DFT results

PET-OMAD-S (machine-learned potential) predicts that the B2 VMn (110) surface (8.0 Å thick film) has a surface energy of 3.1 J/m2. PBE gives the (100) surface plane of platinum nickel silicide (PtNiSi) in I-4m2 (9.7 Å thick film) (remark: doubtful: it includes the strain energy of another functional's geometry) a surface energy of 1.5 J/m2. HSE06@PBE predicts that ordered Cd0.75Zn0.25Te in P-43m has a calculated band gap of 1.6 eV. MACE-MPA-0 (machine-learned potential) gives CaAgNiP2 in I-4m2 a formation energy from the elements of -0.5 eV/atom.